Calculated properties

| crystal | method | remark | result |
|---|---|---|---|
| hexagonal NbAu2 (11-20) on top of cubic CuI (100), fit 2 | r2SCAN+rVV10 | this method failed a lab check: work of separation | work of separation 1.24 J/m² |
| cubic Pt (111) on top of cubic SrCl2 (111) | r2SCAN+rVV10 | this method failed a lab check: work of separation | work of separation 0.761 J/m² |
| Fm-3m PbTe(111) on Pnma PbBr2(001) | r2SCAN+rVV10 | - | work of separation 0.355 J/m²; shortest distance across 3.19 Å; interface dipole 0.266 eV |
| cubic Co3O4 (100) on top of cubic PbS (100) | r2SCAN+rVV10 | - | work of separation 1.28 J/m²; shortest distance across 2.23 Å; interface dipole 0.707 eV |